DFT results

Compound & Case & Method & Remark & Result \\
\hline
a free-standing (110) film of 8 cation layers cut from cubic (fluorite, Fm-3m) CeO2 & with 2 × (O replaced by 2 F) on each face per 42 Å² cell & one-shot HSE06 on r²SCAN+rVV10 orbitals and geometries & not checked against measurements; one-shot gaps come out too wide in this compound; the k-mesh can miss a band edge & electron affinity referenced to the mean vacuum level of the two surfaces 5.52 eV; computed band gap (counting any surface states) 4.37 eV \\
substrate-free HfO$_{2}$ film 5 cation layers thick, cut parallel to the (101) plane of the tetragonal P42/nmc crystal & indexed on a 3.6 × 3.6 × 5.2 Å cell, with 1 NH3 taken up on each face per 45 Å² cell & r²SCAN+rVV10 & not checked against measurements; it may have no barrier to the lower form; sensitive to the arrangement of H; only metastable; the k-mesh can miss a band edge & electron affinity E$_{vac}$ − E$_{C}$ (bulk E$_{C}$, avg. of both faces) 1.11 eV \\